DFT results

gaseous TiCl2(OMe)2, name: dichlorodimethoxotitanium by ωB97M-V//ωB97X-D3(BJ) -> cation energy change on optimisation from the neutral molecule's geometry -0.70 eV, ΔE_relax (anion, neutral geometry → anion geometry) -0.79 eV
gaseous Ni(NH2), name: amidonickel by ωB97M-V//ωB97X-D3(BJ) -> cation energy change on optimisation from the neutral molecule's geometry 0.00 eV
gaseous TiF4(NHMe2), name: (dimethylamine)tetrafluorotitanium by ωB97M-V//ωB97X-D3(BJ) -> E_cation(relaxed, weakly bound fragments) − E_cation(neutral geometry) -2.18 eV, ΔE_relax (anion, neutral geometry → anion geometry) -0.86 eV
gaseous W(CO)4(SMe2), name: tetracarbonyl(dimethyl sulfide)tungsten by ωB97M-V//ωB97X-D3(BJ) -> cation energy change on optimisation from the neutral molecule's geometry -0.32 eV, ΔE_relax (anion, neutral geometry → anion geometry) -0.16 eV
gaseous TiCp(OMe)3, name: (cyclopentadienyl)trimethoxotitanium by ωB97M-V//ωB97X-D3(BJ) -> cation energy change on optimisation from the neutral molecule's geometry -0.66 eV
gaseous Nb(NMe2)2, name: bis(dimethylamido)niobium by ωB97M-V//ωB97X-D3(BJ) -> cation energy change on optimisation from the neutral molecule's geometry -0.41 eV, ΔE_relax (anion, neutral geometry → anion geometry) -0.04 eV
gaseous GaMe(NMe3), name: methyl(trimethylamine)gallium by ωB97M-V//ωB97X-D3(BJ) -> cation energy change on optimisation from the neutral molecule's geometry -0.54 eV
gaseous SiBrI2, name: bromodiiodosilyl radical by ωB97M-V//ωB97X-D3(BJ) -> cation energy change on optimisation from the neutral molecule's geometry -0.95 eV, ΔE_relax (anion, neutral geometry → anion geometry) -0.93 eV